Computed values

SrV2O6 (space group C2/m), at 6 GPa | GGA-PBEsol | static dielectric constant ε0: 23
AlZnBO₄ (space group No. 82), (001)-plane biaxial strain: -0.8% | GGA-PBEsol | static dielectric constant ε0: 7